We ran B3LYP-D4/C-PCM with 12 explicit outer waters on the aqueous [MoO2Cl2(OH)]²⁻ ion (trigonal bipyramidal, doublet) and found that its Mo–Cl bond length (avg.) is 2.513 Å, its d_avg(Mo=O) is 1.751 Å, its average Mo–OH bond length is 1.989 Å, its number of H-bonds donated to outer-shell waters is 1 and its number of H-bonds accepted by the solute from the outer waters is 9.